compound, symmetry, system, method, remark, hole conductivity effective mass (directional harmonic mean) [m_0]
SeTe5Zn6, "P3m1, No. 156", -1% axial strain in the [1-100] direction, r²SCAN, -, 0.288
m-zirconium oxide, -, (001) in-plane biaxial strain of +2.25%, DFT-LDA, doubtful, 2.395